| Formula | Symmetry | Case | Method | Remark | Result |
|---|---|---|---|---|---|
| rhombohedral AlBiO3 | - | Pt_Al center, substitution level 1/8 | r²SCAN+D3(BJ) | - | total magnetic moment per cell 1 μB; largest atomic spin magnetic moment 0.610 μB |
| InGaAl4Sb6 | Pm | neutral In vacancy, 48-atom cell | r²SCAN+rVV10 | doubtful | total magnetic moment per cell 0.430 μB; largest atomic spin magnetic moment 0.050 μB |
| tetragonal GaCuBr4 | I-4 | Sn_Ga center, Sn doping level: 20% | MGGAC | - | total magnetic moment per cell 1.002 μB; largest atomic spin magnetic moment 0.246 μB |
| Mg2CdZn2Se5 | P1 | neutral Zn-on-Se antisite (next to 1 Cd and 3 Mg), 30-atom cell | hybrid DFT (HSE06) | doubtful | total magnetic moment per cell 2 μB |
| ZnN6 | C2 | Si substituting for N (site 6 of 8), 1 in 48 | BLYP | - | total magnetic moment per cell 1 μB; largest atomic spin magnetic moment 0.418 μB |
| rhombohedral Ca2KO6I | R3 | Ca_I[0] center, 40 atoms per supercell | PBEsol+SOC | - | total magnetic moment per cell 4.999 μB; largest atomic spin magnetic moment 0.885 μB; maximum on-site orbital magnetic moment (absolute value) 0.002 μB |
| Bi2SiO5 | Cmc21 | Sb substituting for Si, 1 in 4 | DFT (PBEsol) | - | total magnetic moment per cell 1 μB; largest atomic spin magnetic moment 0.172 μB |
| beta-InSe | - | Nb_In center, substitution level 1/16 | r²SCAN+rVV10 | - | total magnetic moment per cell 2 μB; largest atomic spin magnetic moment 1.291 μB |
| In6N2P3As | Cm | neutral In vacancy (site 2 of 4), 36-atom cell | OFR2 | doubtful: the moment doesn't fit the electron count, so bands are partly filled on this k-mesh | total magnetic moment per cell 0.666 μB; largest atomic spin magnetic moment 0.073 μB |
| Cs2AgVS4 | Fddd | Sn substituting for V, 16.7% Sn | GAM | - | total magnetic moment per cell 0.992 μB; largest atomic spin magnetic moment 0.069 μB |
| tetragonal K2RbTeH | P4/mmm | I_Te center, substitution level 1/8 | DFT-LDA | doubtful | total magnetic moment per cell 0.156 μB; largest atomic spin magnetic moment 0.002 μB |
| MnPt3O6 | Cmmm | neutral Pt vacancy (6-fold site), 30-atom cell | r²SCAN+rVV10 | not the ground state | total magnetic moment per cell 11 μB |
| monoclinic Cd4SiSe6 | Cc | In_Si center, substitution level 1/4 | DFT (r2SCAN) | doubtful | total magnetic moment per cell 0.284 μB; largest atomic spin magnetic moment 0.097 μB |
| rhombohedral AgYNa2I6 | R3 | Va_I[0] center (4-fold site), 30 atoms per supercell | DFT (r2SCAN) | - | total magnetic moment per cell 1 μB; largest atomic spin magnetic moment 0.268 μB |
| trigonal Sn5Ge4Si3 | P3m1 | Mn_Si center (next to 3 Ge and 1 Sn), substitution level 1/9 | DFT (PBEsol) | doubtful: the moment doesn't fit the electron count, so bands are partly filled on this k-mesh | total magnetic moment per cell 3.558 μB; largest atomic spin magnetic moment 3.533 μB |
| monoclinic NaH2I | P21/m | Ca_Na center, Ca doping level: 25% | r²SCAN+D3(BJ) | - | total magnetic moment per cell 1 μB; largest atomic spin magnetic moment 0.184 μB |
| InGaAl2N4 | I-4 | Hg substituting for Al (site 1 of 2), 1 in 8 | DFT (r2SCAN) | - | total magnetic moment per cell 0.998 μB; largest atomic spin magnetic moment 0.161 μB |
| PBr5 | Pbcm | neutral Br vacancy (site 1 of 4), 48-atom cell | optB86b-vdW | - | total magnetic moment per cell 1.002 μB; largest atomic spin magnetic moment 0.156 μB |
| trirutile VTa2O6 | - | Ni_V center, substitution level 1/4 | r²SCAN+rVV10 | not the ground state | total magnetic moment per cell 10.98 μB; largest atomic spin magnetic moment 2.185 μB |
| tetragonal LiFrPo | P4/nmm | H_i[0] center, 24 atoms per supercell | DFT (r2SCAN) | - | total magnetic moment per cell 0.985 μB; largest atomic spin magnetic moment 0.384 μB |
| SrSiO3 | P-1 | Cr substituting for Si (site 3 of 3), 1 in 6 | DFT (r2SCAN) | - | total magnetic moment per cell 2 μB; largest atomic spin magnetic moment 1.554 μB |
| ilmenite-type ZnSiO3 | R-3 | Rh substituting for Si, 1 in 8 | LC-ωPBE | - | total magnetic moment per cell 1 μB; largest atomic spin magnetic moment 0.543 μB |
| triclinic Hg3Cd3MgS7 | P1 | Cu_Cd center (site 1 of 3), substitution level 1/6 | DFT-LDA | doubtful | total magnetic moment per cell 0.497 μB; largest atomic spin magnetic moment 0.135 μB |
| orthorhombic ZrCs2I3Cl3 | Fmm2 | Te_Cl center (site 2 of 2), Te doping level: 16.7% | SOGGA | doubtful | total magnetic moment per cell 0.111 μB; largest atomic spin magnetic moment 0.038 μB |